{"formula": "CuZnV₂", "sg": "P4mm", "xc": "HSE", "remark": "doubtful: it includes the strain energy of another functional's geometry", "formation energy per atom [eV/atom]": 0.10}
{"formula": "Al3PSb2", "sg": "P3m1", "xc": "PET-OMat-S (machine-learned potential)", "lowest optical phonon frequency at Γ (imaginary shown as negative) [cm^-1]": 44.20}